Simulation summary

At the PBEsol level, Fe incorporated on the In sublattice ($\mathrm{Fe_{In}}$) (site 1 of 2) in bixbyite In$_{2}$O$_{3}$ (1 of 16 replaced) shows a net μ$_{spin}$ per cell of 5 μB and a largest atomic spin magnetic moment of 3.952 μB.
At the PBEsol level, Hg substituting for Ga (site 2 of 3) in Ag3Ga2AlSe6 (I-4) (1 in 4) (remark: doubtful) shows a net μ$_{spin}$ per cell of 0.220 μB and a largest atomic spin magnetic moment of 0.021 μB.